{"compound": "BiCs4Cu2Sb", "space_group": "Amm2", "system": "Mg replacing Cu (Mg_Cu), 1 out of 8", "method": "HLE16", "remark": "doubtful: the cells may be in different spin or electronic states, so their differences needn't come from the stated change", "computed widest gap near the Fermi level [eV]": 1.400, "computed gap between filled and empty levels [eV]": 0.000}